Simulation summary

crystal & space group & case & theory & remark & result \\
\hline
Al(CH$_{3}$)$_{2}$(a) + NiCl$_{2}$(a) → Al(CH$_{3}$)$_{2}$Cl(a) + NiCl(a) on a Ni(111) surface & - & - & harmonic transition-state theory on rev-vdW-DF2 & this method missed its lab check on barriers; only an estimate, as no saddle converged & log10 of the forward rate constant in s⁻¹ (200 °C, per site at unit coverages) 8.1; log10 of the forward rate constant in s⁻¹ (300 °C, per site at unit coverages) 8.9; log10 of the forward rate constant in s⁻¹ (400 °C, per site at unit coverages) 9.4 \\
ordered Hf$_{0.5}$Zr$_{0.5}$O$_{2}$ & #7 & Sr–Sr defect pair (Sr$_{Hf}$–Sr$_{Hf}$), polar orthorhombic phase, Hf and Zr in alternate (001) planes, charge -1, spin 1/2, about C1 symmetry, nucleus: Sr with 8 O at 2.22 to 2.70 Å, part of the defect, 2.28 Å from the atom with the most spin & r2SCAN on HSE06 geometries & this charge is never the stable one; the isotropic part lacks core polarization & isotropic ⁸⁷Sr hyperfine coupling a -26.7 MHz; axial ⁸⁷Sr hyperfine coupling b (A∥ = a + 2b) -8.28 MHz \\
aqueous conversion of [Ce(C2H4NO2)3(H2O)3] (tricapped trigonal prismatic, doublet, ligand bound by 3 amine N and 3 carboxyl O) to [Ce(C2H4NO2)3(H2O)] (capped trigonal prismatic, doublet, ligand bound by 3 amine N and 3 carboxyl O) & - & balanced by liquid water; ligand, in any protonation state: glycinate & r2SCAN-D4/SMD//B3LYP-D4 with no outer waters & not checked against measurements; Ce's f orbital was held fixed, which can move it by several kJ/mol & standard Gibbs energy change at 25 °C 11.8 kJ/mol \\
otherwise clean Si(001)-2×1, with its top three layers of Ge & - & reaction Cl* + H* → HCl(g) (recombinative desorption) at the two atoms of one dimer (Ge-Cl and Ge-H), 2.36 nm² cell & transition-state theory on HSE06-D3(BJ)//r2SCAN+rVV10 & r2SCAN+rVV10 missed its lab check on barriers; the products lie above the transition state & log10 of the rate constant of crossing the barrier in s⁻¹ (400 °C) 1.1; log10 of the rate constant of crossing the barrier in s⁻¹ (600 °C) 3.9; log10 of the rate constant of crossing the barrier in s⁻¹ (800 °C) 5.7; log10 of the rate constant of crossing the barrier in s⁻¹ (1000 °C) 6.9 \\
TaN & #189 & Mn interstitial (Mn$_{i}$) & optB86b-vdW on r2SCAN geometries & not checked against measurements; may not be converged with the cell's size & solution energy (against bulk Mn) 6.62 eV \\
6-layer stack of WS$_{2}$ in AbA CaC AbA CaC AbA BcB stacking & - & sites lettered from the bottom, anions in capitals & optB86b-vdW & not checked against measurements & spacing between the facing atomic planes of layers 1 and 2 (from the bottom) 3.067 Å; spacing between the facing atomic planes of layers 2 and 3 (from the bottom) 3.065 Å; spacing between the facing atomic planes of layers 3 and 4 (from the bottom) 3.065 Å; spacing between the facing atomic planes of layers 4 and 5 (from the bottom) 3.065 Å; spacing between the facing atomic planes of layers 5 and 6 (from the bottom) 3.067 Å \\
wurtzite GaN & #186 & Mg–Li defect pair (Mg$_{Ga}$–Li$_{Ga}$), charge -1, spin 1, about Cs symmetry, nucleus: Ga with 4 N at 1.92 to 1.96 Å, 5.13 Å from the atom with the most spin & r2SCAN on HSE06 geometries & - & quadrupole coupling eQVzz/h of ⁶⁹Ga 11.3 MHz; net spin on the atom (in its Voronoi cell) -0.005 electrons \\
rutile SnO2 & P42/mnm & Re on Sn's site, charge +2, spin 1/2, about D2h symmetry, nucleus: O with 3 Sn at 2.06 to 2.07 Å, 3.61 Å from the atom with the most spin, mean of 4 alike & DD-PBE0 on HSE06 geometries & - & isotropic ¹⁷O hyperfine coupling a -0.99 MHz; axial ¹⁷O hyperfine coupling b (A∥ = a + 2b) -0.30 MHz; quadrupole coupling eQVzz/h of ¹⁷O 6.71 MHz; net spin on the atom (in its Voronoi cell) 0.001 electrons \\
Si–H oxidation in SiH(SiH$_{3}$)$_{2}$–H (Si cluster model) by H$_{2}$O$_{2}$(aq) & - & 4 further explicit waters, etchant at 1 mol/L, multistep oxidation & r2SCAN-D4/SMD//B3LYP-D4 & this method missed its lab check; in ωB97M-V/SMD it lies below a neighboring minimum, so is no barrier from that side & Gibbs energy of the first transition state relative to the separated reactants (Si-O forms and 2 H transfers, 25 °C) 82.1 kJ/mol \\
Rh(111) + 5.4 F/nm² (adsorbed on the bare surface) & - & reaction 1/2 F2(g) → F(surface), 0.75 nm² cell & rev-vdW-DF2//r2SCAN+rVV10 & r2SCAN+rVV10 missed its lab check; r2SCAN+rVV10's magnetism here may be an artefact & mean reaction energy (from zero up to this coverage) -2.53 eV; mean reaction energy (from 4.0 per nm² up to this coverage) -2.37 eV \\
SiH3N(CH3)2 adsorbed on Si-terminated tetragonal WSi2(112) precovered with 18.5 W per nm² & - & 1.24 nm² cell & rev-vdW-DF2 & a pose with a barely broken bond is lower; an adsorbed state may be short-lived; it may split as it lands; the layer is metastable & shortest bond from adsorbate N to surface W 2.26 Å; shortest bond from adsorbate Si to surface W 2.53 Å; shortest bond from adsorbate H to surface W 1.82 Å; longest C-N bond length within the adsorbate 1.48 Å; N-Si bond length within the adsorbate 1.87 Å; longest Si-H bond length within the adsorbate 1.81 Å \\
a-SiO$_{2}$ with 4.1 OH/nm² & - & reaction O-H* + O-SnCl3* → (O)2SnCl2* + HCl (later ligand exchange; following O-H* + SnCl4 → O-SnCl3* + HCl; the grafted Sn is bonded to one O and one OH of the surface), 1.45 nm² cell & ωB97M-V//r2SCAN+rVV10 with a CCSD(T) cluster correction & not checked against measurements; one patch of a glass that a learned potential made & reaction energy (to the separated products) 0.82 eV; reaction energy (to the adsorbed products, before desorption) 0.48 eV; desorption energy of the gaseous product 0.34 eV \\